r²SCAN on HSE06 geometries predicts that C on Si's site next to a vacancy of Si in diamond cubic Si (Fd-3m) (charge +1, spin 1/2, about C3v symmetry, nucleus: Si with 4 Si at 2.35 to 2.41 Å, 3.75 Å from the atom with the most spin, mean of 6 alike) (remark: sensitive to the k-mesh) has a site spin magnetisation (Voronoi-cell integration) of 0.011 electrons.